First-principles data

## ilmenite-type ZnGeO₃
r²SCAN+D3(BJ) results
E_f: -1.79 eV per atom

## HfZrN₂ [P6̄m2]
PBEsol results
remark: doubtful: it includes the strain energy of another functional's geometry
E_f: -1.88 eV per atom

## Si₂Ge₃C₇ [Cm]
PET-MAD-S 1.6 (machine-learned potential) results
E_f: 0.68 eV per atom

## Hf5ZrN6 [P-62m]
r2SCAN results
remark: doubtful: it includes the strain energy of another functional's geometry
E_f: -1.87 eV per atom

## SnSiO₄ [P321]
r2SCAN results
E_f: -2.20 eV per atom

## PbCdTeSO₆ [Pm]
PBEsol results
E_f: -1.20 eV per atom

## RuCoGaAl [P4mm]
SevenNet-0 (machine-learned potential) results
E_f: -0.51 eV per atom

## TiHfNbC₃ [P3m1]
PET-OMAD-S (machine-learned potential) results
E_f: -0.88 eV per atom

## Al₈Te₃Se₃S₂ [Pm]
PBE+D3(BJ) results
E_f: -0.54 eV per atom

## TiSb₂ [I4/mcm]
LDA results
remark: doubtful: it includes the strain energy of another functional's geometry
E_f: -0.44 eV per atom

## GaB2N2As [Cm]
LDA results
E_f: -0.39 eV per atom

## ThCoGa₄ [Cmcm]
r2SCAN results
E_f: -0.47 eV per atom